Computed values

Crystal & System & Method & Remark & Quadrupole coupling C_Q of ⁷¹Ga [MHz] \\
\hline
amorphous InGaZnO$_4$ with a low mass density of 5.53 g cm⁻³ & Ga atom (bonded to 4 O; 3.70 Å from the defect) at interstitial H (charge -1; as H on metal; nearest metals Ga at 1.5 Å, Ga at 2.5 Å, Ga at 2.6 Å, Zn at 3.2 Å and Ga at 3.4 Å) & HSE06 on r2SCAN geometries & such values missed their lab check; a learned potential made the glass; usually not the lowest form at this charge; includes a lasting rearrangement of the glass & 17.2 \\